When Sr2ZnI6 (space group Pc, monoclinic) is calculated with r2SCAN, the E_f is -1.52 eV per atom. We ran r2SCAN on NaRuO(PO4) (space group C2/c, monoclinic) and found that its E_f is -1.95 eV per atom.